First-principles data

formula; symmetry; case; method; remark; result
Al3 Cu1 Ni3 Pt1; P4mm; -; r2SCAN+rVV10; -; DOS within ~0.4 eV of EF 0.409 states/eV per atom
Bi4 In1 Se7; P-3m1; neutral bismuth-site vacancy (V_Bi) (site 1 of 2), 36 atoms per supercell; vdW-DF3-opt2; doubtful: the average over energy may be far from the value at the Fermi level itself, and can even change the other way; DOS within ~0.4 eV of EF 0.142 states/eV per atom
Mo6GaSi; Pm-3; Al substituting for Si, 1 in 4; r²SCAN; -; DOS within ~0.4 eV of EF 0.449 states/eV per atom
Ga1 Pt5 Zn4(110) slab; P4/mmm; 8.0 Å slab; HSE06; -; vacuum work function 4.68 eV
HfPt3Pd4; C2/m; Ta substituting for Hf, 1 in 4; HSE06; -; DOS within ~0.4 eV of EF 0.485 states/eV per atom
Ga1 Hf2 Nb1(110) slab; P4/mmm; 4.9 Å slab; BEEF-vdW; -; vacuum work function 4.41 eV
Al1 Cr1 Se3; P2_1/m; sheet, 1-layer slab; LDA; -; maximum site-projected spin moment 3.157 Bohr magnetons
Ba2 O6 Sc1 Zr1; Fm-3m; titanium dopant on a zirconium site (Ti_Zr), on 1 of 4 sublattice sites; r²SCAN; -; "a-axis lattice constant 8.340 angstrom; mean dopant-site bond length (CN = 6) 1.982 angstrom; ΔV/V (per-atom volumes) -1.757 %"
Hg1 K2 Te2(010) slab; C2/m; 14.1 Å slab; LDA; -; conduction band minimum below the vacuum level 3.43 eV
Mo2 Nb1 W1(100) slab; Immm; 7.9 Å slab; HSE06; -; DOS within ~0.2 eV of EF 0.633 states/eV per atom
Ga6 La1 Ni2 Pt2; Amm2; -; HSE06; doubtful; mixing enthalpy with respect to P-6m2 LaPt4Ga6 and P-6m2 LaNi4Ga6 -2.947 meV/atom
Pd4 Ti3; I4/mmm; -; PET-OMAD-S (machine-learned potential); -; mean atomic volume 15.1 A^3/atom